With HSE06, we obtain for Li2Sc3Ti4N9 (C2/m, #12) a calculated minimum direct energy gap of 1.92 eV, a volumetric mass density of 4.34 g/cc and a formation energy ΔE_cp relative to the most competing phases of 42 meV/atom.

Calculations on Ta11WB6 (Cm, #8) with r2SCAN yield a volumetric mass density of 15.36 g/cc, a formation energy ΔE_cp relative to the most competing phases of 57 meV/atom, an atomisation energy per atom of 7.94 eV per atom and an electronic density of states at the Fermi level N(E_F) of 0.48 per eV per atom.